First-principles data

We ran DFT-r2SCAN on monoclinic Sr2Pd2In (space group C2/c) (+1.6% uniaxial strain along [001], other dimensions held) and found that its ⟨d_NN⟩ is 2.953 Å, its minimum first-shell distance around Sr is 3.215 Å and its distance from strontium to the furthest atom in its first coordination sphere is 3.913 Å.
When monoclinic FeCoB2 (space group P21/m) (+3% uniaxial strain along [100], other dimensions held) is calculated with DFT-PBE, the ⟨d_NN⟩ is 1.972 Å, the minimum first-shell distance around B is 1.812 Å and the distance from boron to the furthest atom in its first coordination sphere is 1.820 Å.